{"compound": "gallium arsenide", "system": "Be substituting for Ga, charge -1, Td symmetry", "method": "PBEsol at r2SCAN's lattice", "⟨d(Be–As)⟩ (defect Be, 4 neighbors, 64-site cell, 1 k-point) [Å]": 2.284}
{"compound": "aluminum arsenide", "system": "Be substituting for Al, charge -1, Td symmetry", "method": "RPBE at r2SCAN's lattice", "⟨d(Be–As)⟩ (defect Be, 4 neighbors, 64-site cell, 1 k-point) [Å]": 2.291}